| Crystal | Symmetry | System | Method | Remark | Result |
|---|---|---|---|---|---|
| BiCaClO₂ | Cmcm, #63 | - | GGA-PBEsol | - | volume per atom 18.2 Å^3/atom |
| Co2Al2SiGe | Imma | - | SevenNet-l3i5 (machine-learned potential) | - | volume per atom 13.9 Å^3/atom |
| Ir₇Mn | Fm-3m, #225 | - | HSE06 | not the ground state; doubtful | bulk modulus B_0 339 GPa |
| W4Nb3Mo | Cm | - | HSE06 | - | volume per atom 16.4 Å^3/atom |
| CaMgSi2Ge | Pm | - | PET-OMAD-S (machine-learned potential) | - | v_t (polycrystal) 2.377 km s⁻¹; Debye temperature Θ_D from the average sound velocity 280.4 K |
| KO₂Rh | P-3m1, #164 | - | r²SCAN | - | lowest zone-center optical phonon frequency (negative if imaginary) 103.2 1/cm |
| ordered Mg₀.₅Zn₀.₅S₀.₇₅Se₀.₂₅ | P3m1, #156 | - | GGA-PBEsol | - | volume per atom 21.7 Å^3/atom |
| CuSbSr | P6₃/mmc, #194 | - | r²SCAN | - | volume per atom 26.1 Å^3/atom |
| ordered GaP₀.₂As₀.₆Sb₀.₂ | R3m, #160 | - | GGA-PBEsol | - | volume per atom 23.3 Å^3/atom |
| Al₅PdY₃ | P-62m, #189 | - | LDA | - | formation enthalpy -0.70 eV atom⁻¹ |
| Au3TaSSe3 | R3m | - | r²SCAN | - | formation enthalpy -0.37 eV atom⁻¹ |
| Mo₂Se₆Ti | P3m1, #156 | -0.5% equibiaxial strain in (0001) | r2SCAN+D3(BJ) | without LO-TO splitting | highest Γ-point phonon frequency 351 1/cm |
| Cs4AuCuAs2 | C2/m | - | GGA-PBEsol | - | theoretical bandgap energy 0.79 eV |
| CIN | R3m | at 4 GPa | HSE06+D3 | - | theoretical min. direct gap 5.347 eV |
| AgCu₄Y | F-43m, #216 | - | HISS | - | theoretical bandgap energy 0.00 eV |
| BaSr3Li4Sb4 | C2/m | - | GGA-PBEsol | - | v_t (polycrystal) 2.476 km s⁻¹; Debye temperature Θ_D from the average sound velocity 267.7 K |